According to HSE06, orthorhombic Sc₂Mn₂PbSi (space group Imma, #74) has a computed bandgap of 0.00 eV.

According to PBEsol, the (110) surface of Sc3Ir2Cu (space group P4/mmm) (8.9 Å film) has a computed bandgap of 0.00 eV.

According to HISS, the (100) surface of tetragonal rubidium copper trichloride (RbCuCl₃) (space group I4/mmm, #139) (10.2 Å thick) has a computed bandgap of 0.54 eV.

At the PBEsol level, orthorhombic CdMg₃S₃Se (space group Amm2, #38) shows a computed bandgap of 1.91 eV.

At the HSE06 level, trigonal TaMoFe₄ (space group P3̄m1, #164) shows a computed bandgap of 0.00 eV.

According to PBEsol, triclinic Mg₂MnI₃Br₃ (space group P1, #1) has a computed bandgap of 1.86 eV.

At the HSE06 level, the tetragonal HfTi₂Si₂ (101) surface (space group P4/mbm, #127) (6.0 Å thick) shows a computed bandgap of 0.00 eV.

According to HSEsol, orthorhombic ordered Cd₀.₈Zn₀.₂S (space group Imm2, #44) has a computed bandgap of 2.08 eV.

At the HISS level, the hexagonal SrAgIn (101̄0) surface (space group P6̄2m, #189) (20.2 Å thick) shows a computed bandgap of 0.00 eV.

According to HSEsol+SOC, orthorhombic NbCuSn (space group Pnma, #62) has a computed bandgap of 0.00 eV.

At the HSE06 level, the tetragonal Ti₂Rh₄Ni₂B (101) surface (space group I4/mmm, #139) (13.2 Å thick) shows a computed bandgap of 0.00 eV.

At the HSE06 level, tetragonal LaTaGe (space group P4/nmm, #129) shows a computed bandgap of 0.00 eV.